* rock salt ZnO with Li on 8.33% of the cation sites and Al on 8.33% of the cation sites, stress-free, one quasi-random Zn40Li4Al4O48 cell: r²SCAN+rVV10 effective coordination number (ECN) of O 5.7, average length of bonds to O 2.096 Å